Simulation summary

formula & symmetry & functional & energy of formation [eV/atom] & expt. \\
\hline
tungsten oxide WO$_{3}$ & P2$_{1}$/c & r²SCAN & -2.3 & WO3 (monoclinic, P21/c): formation enthalpy -842.7 kJ/mol (298 K) \\
zinc tin sulfide Zn$_{2}$SnS$_{4}$ & I-4 & r²SCANh & -0.8 & - \\
La$_{4}$NCl$_{5}$ & C2/m & vdW-DF3-opt2 & -2.2 & - \\
GeBrF & Pnma & r²SCAN+rVV10 & -1.4 & - \\
MgPd2In3 & P-4m2 & r²SCAN & -0.5 & - \\
scandium vanadium oxide Sc$_{2}$V$_{3}$O$_{8}$ & C2/m & r²SCAN & -3.1 & - \\
cesium thulium mercury sulfide CsTmHgS$_{3}$ & Cmcm & r²SCAN+rVV10 & -1.5 & - \\
FePd$_{2}$Pt$_{5}$ intermetallic & P4/mmm & r²SCAN & -0.2 & - \\
PbTe2 & I4/mcm & r²SCAN+rVV10 & -0.3 & - \\
lithium cobalt aluminum fluoride LiCoAlF$_{6}$ & P4$_{2}$nm & r²SCAN+U & -3.2 & - \\
nickel tin arsenide Ni$_{5}$SnAs$_{2}$ & Immm & r²SCAN & -0.2 & - \\
barium oxide Ba$_{2}$O & P4/nmm & rev-vdW-DF2 & -1.8 & - \\